DFT results

Task: estimate the r²SCAN+rVV10 result for NbCr<sub>2</sub> (space group I4<sub>1</sub>/amd).
Answer: electronic DOS in a window of about ±0.4 eV centered on the Fermi energy 1.039 states/eV per atom

Q: What does TM give for CuSiSO<sub>2</sub> (space group Pmc2<sub>1</sub>)?
A: The electronic DOS in a window of about ±0.4 eV centered on the Fermi energy is 0.254 states/eV per atom, the spin polarization P close to the Fermi level is -43.23 % and the highest spin moment of any atom is 0.251 μ_B.

Task: estimate the r²SCAN+rVV10 result for Rh<sub>2</sub>FeGa (space group P4/mmm).
Answer: electronic DOS in a window of about ±0.4 eV centered on the Fermi energy 0.522 states/eV per atom, spin polarization P close to the Fermi level -51.52 % and highest spin moment of any atom 3.369 μ_B

Q: What does vdW-DF3-opt2 give for GeTe (space group P3m1)?
A: The electronic DOS in a window of about ±0.4 eV centered on the Fermi energy is 0.140 states/eV per atom.

Q: What does HSE06 give for Hg7S5SeTe (space group R3m) (remark: doubtful)?
A: The electronic DOS in a window of about ±0.4 eV centered on the Fermi energy is 0.262 states/eV per atom.

Q: What does rev-vdW-DF2 give for ZrSc<sub>2</sub>Pt<sub>3</sub>Pd<sub>3</sub>In<sub>3</sub> (space group Imm2) (+2% (100) biaxial strain)?
A: The electronic DOS in a window of about ±0.4 eV centered on the Fermi energy is 0.539 states/eV per atom.

Q: What does vdW-DF-cx give for CoPt<sub>2</sub>Pd (space group P-1)?
A: The electronic DOS in a window of about ±0.4 eV centered on the Fermi energy is 1.307 states/eV per atom, the spin polarization P close to the Fermi level is -48.87 % and the highest spin moment of any atom is 1.982 μ_B.

Q: What does WC+SOC give for TaNbRh<sub>4</sub>Al<sub>6</sub> (space group I4/mmm)?
A: The electronic DOS in a window of about ±0.4 eV centered on the Fermi energy is 0.375 states/eV per atom.

Q: What does HSE06 give for PdTe<sub>2</sub>Se<sub>3</sub> (space group Pm)?
A: The electronic DOS in a window of about ±0.4 eV centered on the Fermi energy is 0.218 states/eV per atom and the maximum zone-centre vibrational frequency of the computational cell is 221.7 cm⁻¹.

Q: What does LDA give for Cu<sub>2</sub>HgGeSe<sub>3</sub>Te (space group Cm)?
A: The electronic DOS in a window of about ±0.4 eV centered on the Fermi energy is 0.134 states/eV per atom.

Task: estimate the LDA result for Fe<sub>3</sub>GaSi<sub>2</sub> (space group P6/mmm) (+1.6% (0001) biaxial strain).
Answer: electronic DOS in a window of about ±0.4 eV centered on the Fermi energy 0.627 states/eV per atom and highest spin moment of any atom 1.449 μ_B

Task: estimate the WC result for trigonal BaSi2 (space group P-3m1).
Answer: electronic DOS in a window of about ±0.4 eV centered on the Fermi energy 0.333 states/eV per atom

Task: estimate the WC result for Co<sub>6</sub>In<sub>2</sub>CN (space group Fm-3m).
Answer: electronic DOS in a window of about ±0.4 eV centered on the Fermi energy 0.851 states/eV per atom, spin polarization P close to the Fermi level -22.61 % and highest spin moment of any atom 0.786 μ_B

Q: What does r2SCAN give for Ni<sub>3</sub>AgAu<sub>2</sub>In<sub>6</sub> (space group R-3) (+3% (0001) biaxial strain)?
A: The electronic DOS in a window of about ±0.4 eV centered on the Fermi energy is 0.454 states/eV per atom, the strain energy is 16.06 meV/atom and the average in-plane stress (tensile positive) is 4.144 GPa.

Q: What does PBEsol give for V<sub>6</sub>C<sub>3</sub>N<sub>2</sub> (space group C2/m)?
A: The electronic DOS in a window of about ±0.4 eV centered on the Fermi energy is 0.589 states/eV per atom, the isotropic shear modulus μ (Hill approximation) is 174.0 GPa, the Hill-averaged Young's modulus is 428.9 GPa, the ν<sub>H</sub> is 0.233, the polycrystalline P-wave velocity is 9.134 km/s and the v<sub>t</sub> (polycrystal) is 5.391 km/s.

As measured, FeSn2 (I4/mcm) has an ordered moment of 1.64 μB (C16 (CuAl2 type), for Fe, 5 K).
Task: estimate the HSE06 result for FeSn<sub>2</sub> (space group I4/mcm) (remark: not the ground state).
Answer: electronic DOS in a window of about ±0.4 eV centered on the Fermi energy 0.370 states/eV per atom, spin polarization P close to the Fermi level 0.24 % and highest spin moment of any atom 2.952 μ_B

Task: estimate the PBEsol+SOC result for Ni<sub>9</sub>CdIn<sub>2</sub> (space group P-3m1) (in the unit cell of Pt<sub>9</sub>CdIn<sub>2</sub>).
Answer: electronic DOS in a window of about ±0.4 eV centered on the Fermi energy 1.664 states/eV per atom, highest spin moment of any atom 0.366 μ_B and maximum absolute local orbital moment 0.046 μ_B

Q: What does rVV10 give for In<sub>4</sub>Co<sub>4</sub>BiSb<sub>3</sub> (space group P-43m) (uniaxial strain ∥ [110]: +1%)?
A: The electronic DOS in a window of about ±0.4 eV centered on the Fermi energy is 0.767 states/eV per atom.

Q: What does rev-vdW-DF2 give for sudovikovite (PtSe<sub>2</sub>)?
A: The electronic DOS in a window of about ±0.4 eV centered on the Fermi energy is 0.284 states/eV per atom.

Q: What does optB88-vdW give for CuAu-I-type MnNi?
A: The electronic DOS in a window of about ±0.4 eV centered on the Fermi energy is 1.003 states/eV per atom and the highest spin moment of any atom is 3.117 μ_B.

Task: estimate the HSE03+SOC result for Ta<sub>2</sub>MoN<sub>3</sub> (space group P-62c).
Answer: electronic DOS in a window of about ±0.4 eV centered on the Fermi energy 0.297 states/eV per atom

Task: estimate the SG4 result for Pd<sub>2</sub>CuZn (space group P-1).
Answer: electronic DOS in a window of about ±0.4 eV centered on the Fermi energy 0.455 states/eV per atom

Task: estimate the r²SCAN+SOC result for IrPt<sub>4</sub> (space group I4/m).
Answer: electronic DOS in a window of about ±0.4 eV centered on the Fermi energy 1.307 states/eV per atom

Q: What does PBEsol give for NbVF6 (space group I4/mmm) (+4.5% biaxial strain in the (001) plane)?
A: The electronic DOS in a window of about ±0.4 eV centered on the Fermi energy is 0.479 states/eV per atom, the maximum zone-centre vibrational frequency of the computational cell is 551.7 cm⁻¹, the highest spin moment of any atom is 2.087 μ_B, the strain energy is 43.99 meV/atom and the average in-plane stress (tensile positive) is 8.800 GPa.

Q: What does vdW-DF give for SrPdAuSiGe (space group C2)?
A: The electronic DOS in a window of about ±0.4 eV centered on the Fermi energy is 0.437 states/eV per atom.

Q: What does PBEsol give for Ta<sub>10</sub>MoW (space group C2/m)?
A: The electronic DOS in a window of about ±0.4 eV centered on the Fermi energy is 1.113 states/eV per atom.

Q: What does LDA give for ScMo<sub>5</sub> (space group P4/mmm)?
A: The electronic DOS in a window of about ±0.4 eV centered on the Fermi energy is 0.806 states/eV per atom.

Q: What does HSE06 give for BaZnSn (space group Cmcm)?
A: The electronic DOS in a window of about ±0.4 eV centered on the Fermi energy is 0.209 states/eV per atom.

Q: What does HSE06 give for HfCuAl<sub>2</sub> (space group C2/m)?
A: The electronic DOS in a window of about ±0.4 eV centered on the Fermi energy is 0.284 states/eV per atom.

Task: estimate the PBEsol result for CrP<sub>4</sub> (space group Immm).
Answer: electronic DOS in a window of about ±0.4 eV centered on the Fermi energy 0.510 states/eV per atom, spin polarization P close to the Fermi level 3.14 %, maximum zone-centre vibrational frequency of the computational cell 397.9 cm⁻¹ and highest spin moment of any atom 1.586 μ_B

Task: estimate the r2SCAN result for LuSc<sub>2</sub>Sn<sub>3</sub>O<sub>6</sub> (space group C2/m).
Answer: electronic DOS in a window of about ±0.4 eV centered on the Fermi energy 0.117 states/eV per atom, maximum zone-centre vibrational frequency of the computational cell 583.4 cm⁻¹ and excess enthalpy over a mechanical mixture of R-3m ScSnO<sub>2</sub> and R-3m LuSnO<sub>2</sub> 2.918 meV/atom

Task: estimate the WC result for YRu<sub>2</sub>GeP (space group I4mm).
Answer: electronic DOS in a window of about ±0.4 eV centered on the Fermi energy 0.389 states/eV per atom